DFT results

GeS in P2$_{1}$3 by DFT (r2SCAN) -> total magnetic moment per atom 0.00 Bohr magnetons per atom
IrO$_{5}$Ta in P2/c by r2SCAN+rVV10 -> total magnetic moment per atom 0.00 Bohr magnetons per atom